formula	space group	system	method	average Si–As bond length (4 bonds of the defect Si, 64-site supercell, single k-point) [Å]	net integrated spin magnetization [μ_B]
CuAu-I ordered InGaAs2	P-4m2	Si on Ga's site, In and Ga in alternate (001) planes (the real alloy is mostly random), charge +1, D2d symmetry	DFT-r2SCAN	2.411	0